Simulation summary

rigid-ion Morse (force field) run on strontium zirconium titanium oxide (Sr₃ZrTiO₇) (space group I4mm) (remark: without LO-TO splitting) finished: ω_max(Γ) = 996 cm^-1
DFT-PBEsol run on hafnium tungsten oxide (HfWO₅) (space group I4mm) finished: mean atomic volume = 19.2 Å^3/atom
DFT-PBEsol run on titanium palladium nickel silicide (Ti₂PdNiSi₄) (space group Pm), at 1.5 GPa finished: mean atomic volume = 13.7 Å^3/atom
LDA (VWN) run on SnO, sheet, +3% uniaxial strain along a shortest lattice vector finished: calculated E_gap = 2.91 eV
MACE-MPA-0 (machine-learned potential) run on cobalt nickel fluoride (CoNiF₄) (space group Cmmm) (remark: without LO-TO splitting) finished: ω_max(Γ) = 447 cm^-1
DFT-PBEsol run on Ba2SnTiO6 (space group P4mm), +4.5% shear strain between [001] and [100] finished: conduction-band effective mass = 0.51 m_0
DFT-PBE run on zirconium vanadium silicide (ZrVSi₂) (space group Pmmm), on the lattice of TiVSi2 (remark: without LO-TO splitting) finished: ω_max(Γ) = 477 cm^-1
DFT-r2SCAN run on zirconium nitride (ZrN) (space group P6₃/mmc), +1% uniaxial strain along [0001] finished: softest optical mode frequency at q = 0 (negative if unstable) = 125.2 cm^-1